At the detailed balance with unit sticking on r²SCAN+rVV10//rev-vdW-DF2 level, Hacac adsorbed on Al/Ru-terminated RuAl(110) (Hacac: acetylacetone (enol)) (remark: the same calculation in rev-vdW-DF2 missed its lab check on binding energies; the slab's lower magnetic state isn't used) shows a log10 k_des (s⁻¹) at 200 °C of -1.3, a log10 k_des (s⁻¹) at 300 °C of 2.4 and a log10 k_des (s⁻¹) at 400 °C of 4.9.
According to RPBE, boundary diffusion of Ga in hcp Ru along the (11-21)[1-100] symmetric tilt boundary (remark: the same calculation in r2SCAN missed its lab check) has a ΔE_sub of Ga relative to the most stable Ga state there of 0.00 eV and a relative stability of the Ga_Ru–V_Ru pair (energy above the most stable Ga state there) of 1.60 eV.
At the ωB97X-D3(BJ) level, the gas-phase abstraction B(CH3)3 + Br → B(CH2)(CH3)2 + HBr shows a d(C-H) for the reacting bond of reactant 1 of 1.11 Å, a Mayer bond order of the first reactant's reacting carbon–hydrogen bond of 0.91 and a q(C) at the reaction center of reactant 1 (Hirshfeld) of -0.22 e.
At the PBEsol ΔSCF on r²SCAN+rVV10 geometries level, a C atom (in C16H41N4Nb; bonded to 2 H, N and C; C-N 1.46 Å, C-C 1.53 Å; one of 5 alike) of reacted Nb(NtBu)(NEt2)3 (turned into C16H41N4Nb (with H2 from the slab, on O)) on OH-terminated α-cristobalite SiO2(101) bearing 4.9 single Si–OH groups per square nanometer (coverage 0.61 per nm²) (remark: not checked against measurements; other products may be lower) shows a core-level C 1s binding-energy shift (relative to C bonded to 2 H, N and C in gaseous Nb(NtBu)(NEt2)3, a mean over 6 such atoms) of 0.70 eV.